ordered Ga0.75Al0.25Se0.75S0.25 in P3m1, -0.75% biaxial strain in the (0001) plane by rev-vdW-DF2 => volume 23.9 Å^3/atom
Ag2TeBr6 in R-3 by rev-vdW-DF2 => calculated VBM–CBM gap 1.79 eV